{"compound": "surface-hydroxylated m-HfO₂(-111) (2.3 OH_t and 2.3 OH_br per nm²)", "system": "surface Hf atom (bonded to 6 O and H, and to C of the adsorbate; 1.6 Å below the adsorbate-free surface's top heavy atom) beside intact adsorbed ZnEt2, coverage 0.76 × 10¹⁴ cm⁻²", "method": "r2SCAN on r2SCAN+rVV10 geometries", "Bader atomic charge q(Hf) in the electronic ground state [e]": 2.62, "q_Bader(Hf) with the core hole (hole charge included) [e]": 2.71}